PBE run on Ta5Cr3Al2C6 (P3m1, no. 156), under biaxial strain of +3% in the (0001) plane, other dimensions fixed finished: average in-plane stress (σxx + σyy)/2 (tensile > 0) = 12.88 GPa
PBE run on L12 NbRu3 finished: B0 = 275 GPa
PET-MAD-S 1.6 (machine-learned potential) run on La2SbF2Cl (P4mm, no. 99) finished: volume per atom = 22.2 A^3/atom
PET-MAD-S 1.6 (machine-learned potential) run on Na2Au2TeSe (P4mm, no. 99), at 1.5 GPa (remark: without LO-TO splitting) finished: top zone-centre optical mode = 178 1/cm
SevenNet-0 (machine-learned potential) run on NaLaHf2O6 (P4/mmm, no. 123) finished: formation enthalpy = -3.29 eV atom⁻¹
PBE+D4 run on Cu2AlGaO4 (P312, no. 149) (remark: doubtful: it includes the strain energy of another functional's geometry) finished: configurational energy (P-3m1 ordering taken as zero) = -4.363 meV atom⁻¹
PBE+D3(BJ) run on SnGeSiN4 (Pm, no. 6) (remark: doubtful) finished: orientationally averaged effective hole mass (harmonic average) = 3.283 m0
PBE run on Sn2CGe (Cm, no. 8) finished: theoretical density = 5.949 g/cc, average nearest-neighbor distance = 2.370 angstrom, a-axis length = 13.05 angstrom, b-axis lattice constant = 3.952 angstrom, c-axis length = 11.47 angstrom, conventional unit cell angle β = 114.2 degrees
PBEsol run on WMo7N8 (P-6m2, no. 187), uniaxially strained by -0.5% along [0001] finished: mean transverse strain ε_trans = 0.124 %
r²SCAN run on Ga4PAsSb2 (P1, no. 1), Cm ordered phase, 46% dissimilar pairs finished: mean density of states in a window of roughly ±0.4 eV centred on EF = 0.035 states/eV per atom
PW91 run on La2MnAlO6 (P4/mmm) (remark: doubtful) finished: mean density of states in a window of roughly ±0.2 eV centred on EF = 0.198 states/eV per atom, spin polarisation of the electronic states near the Fermi level = -40.56 %
PET-MAD-S 1.6 (machine-learned potential) run on hafnium(III) nitride (HfN) (P63/mmc, no. 194), -2% equibiaxial strain in (0001) finished: strain energy = 16.08 meV atom⁻¹, average in-plane stress (σxx + σyy)/2 (tensile > 0) = -11.88 GPa
LDA run on LiGe2N3 (Cmc21), on the lattice of LiSi2N3 finished: effective mass of electrons = 0.35 m0
PBE+D3(BJ) run on LiCu2 (P-3m1, no. 164), in the unit cell of LiAg2 finished: mean density of states in a window of roughly ±0.2 eV centred on EF = 0.334 states/eV per atom, mean carrier speed at the Fermi energy = 9.062 10⁵ m/s
PBEsol run on FeCoSi4 (R-3m, no. 166), at 15 GPa finished: volume per atom = 11.9 A^3/atom
PBE run on Y2TiAlO6 (Fm-3m, no. 225) finished: theoretical density = 5.257 g/cc, average nearest-neighbor distance = 2.032 angstrom, a-axis length = 7.609 angstrom, avg. NN distance at the Ti site (6 neighbors) = 1.948 angstrom